Computed values

Compound & Space group & Case & Theory & Remark & Result \\
\hline
sinoite (disilicon dinitride oxide) & - & antisite N on the O sublattice next to a F-for-O substitution & hybrid DFT (HSE06) & - & binding energy (positive if they attract) (Fermi level at the valence band's top) -0.27 eV; binding energy (positive if they attract) (Fermi level at mid-gap) 0.69 eV \\
α-alumina & #167 & interstitial Cu next to a Mg-for-Al substitution & hybrid DFT (HSE06) & Mg_Al–Cu_i(+2) can rearrange into a lower defect; Mg_Al–Cu_i can rearrange into a lower defect & binding energy (positive if they attract) (Fermi level at the valence band's top) 0.61 eV \\